First-principles data

When Ag5Cu3 (R3m) is calculated with EAM (force field) (remark: without LO-TO splitting), the top zone-centre optical mode is 239 cm^-1.